Calculated properties

formula, symmetry, system, functional, remark, result
Ge4Si, I41/amd, -, HSE06, -, volume 22 Å³ per atom
Ag₂SnTe₃, Fdd2, "(010) surface, 20.3 Å thin film", PET-OMat-S (machine-learned potential), -, surface energy 0.2 J/m²
K₃InBr₄, I4/mmm, "(100) surface, 6.5 Å thin film", HSE06, -, ionization potential 5.2 eV
Y₃Pd₂Ga₃Ge, P-62m, -, PBEsol, -, lowest optical phonon at the zone centre (negative if imaginary) 88.82 cm⁻¹
CaLaY₂Ru, P4/mmm, "neutral Y vacancy (V_Y) (site 1 of 2), 30-atom simulation cell", HISS, -, density of states within about 0.4 eV of the Fermi level 0.759 states/eV per atom
HfVS₂Se₂, Cm, "nanosheet, 1 ML", rVV10, doubtful, work function 5.8 eV
SrCaO2, P4/mmm, "N substituting for O (next to 2 Ca and 4 Sr), 1 in 16", r2SCAN, -, computed widest gap near the Fermi level 2.549 eV; computed gap between filled and empty levels 0.000 eV
Mg₃IrAu₂, P4/mmm, "(110) surface, 8.8 Å thin film", HSE06, doubtful, density of states within about 0.2 eV of the Fermi level 0.322 states/eV per atom
M-fergusonite LuNbO₄, -, "(110) surface, 9.3 Å thin film", r2SCAN+D3(BJ), doubtful: it includes the strain energy of another functional's geometry, surface energy 1.5 J/m²
Hf₄AuGeN₂, P-6m2, "neutral Au vacancy (V_Au), 32-atom supercell, referenced to the pure elements", WC, doubtful: it includes the strain energy of another functional's geometry, defect formation energy 2.7 eV
ZnIn₂, Fm-3m, -, vdW-DF-cx, doubtful, density of states within about 0.4 eV of the Fermi level 0.322 states/eV per atom
Ta3W4Mo, P4/mmm, "Zr substituting for Ta (site 2 of 2), 1 in 12", r2SCAN, -, lattice constant a 3.211 Å; lattice constant c 12.89 Å; mean distance from the doped site to its 8 nearest neighbours 2.824 Å; change in volume per atom 0.585 %
scheelite LuVO₄, -, "Ge substitutional on O (Ge_O), substitution level 1/16", EV93, "doubtful: differences from other cells or methods may come from unequal k-meshes, smearings or other settings", largest spin moment on one atom 1.666 μB
ordered Ga₀.₄Al₀.₆N, R3m, "neutral N vacancy (V_N) (site 5 of 5), 40-atom simulation cell", PBEsol, "doubtful: the moment doesn't fit the electron count, so bands are partly filled on this k-mesh", net spin moment of the cell 0.531 μB; largest spin moment on one atom 0.020 μB
V₃Al, P4/mmm, "Fe substitutional on vanadium (Fe_V) (9-fold site), substitution level 1/24", MACE-MPA-0 (machine-learned potential), -, substitution energy -0.2 eV
Ti5Rh3, P63/mcm, "Mo substituting for Ti (8-fold site), 1 in 20", SCAN, -, density of states within about 0.4 eV of the Fermi level 1.006 states/eV per atom
HgI₂Cl, P1, "Te substitutional on I (Te_I) (site 3 of 4), substitution level 1/16", rVV10, -, net spin moment of the cell 1 μB; largest spin moment on one atom 0.371 μB
Ti₆GaSi, P-6m2, "neutral Ti vacancy (V_Ti) (site 2 of 2), 24-atom supercell, referenced to the pure elements", MACE-MPA-0 (machine-learned potential), -, defect formation energy 1.6 eV
Au₃Cu, I4/mmm, "(100) surface, 9.9 Å thin film", r2SCAN, -, mean distance to the nearest neighbour 2.765 Å; distance between the film's outermost nuclei 8.035 Å; shortest distance between two atoms 2.692 Å
ZnAlNO, Pca2₁, "C substitutional on N (C_N), substitution level 1/8", r2SCAN, -, net spin moment of the cell 1 μB; largest spin moment on one atom 0.446 μB
8H-SiC, P6₃mc, "Se substitutional on C (Se_C) (site 4 of 4), with 12.5% selenium", r2SCAN+rVV10, -, computed gap between filled and empty levels 0.000 eV
Zr₃NbCu₂, P4/mmm, "neutral Nb vacancy (V_Nb), 24-atom simulation cell", rev-vdW-DF2, -, density of states within about 0.4 eV of the Fermi level 1.187 states/eV per atom
BaMg₈Al₄, I4/mmm, "Au substitutional on Mg (Au_Mg) (10-fold site), substitution level 1/32", r2SCAN, -, density of states within about 0.4 eV of the Fermi level 0.361 states/eV per atom
PbTe₂, Pa-3, "(001) surface, 7.6 Å thin film", HSEsol, doubtful: it includes the strain energy of another functional's geometry, surface energy 0.1 J/m²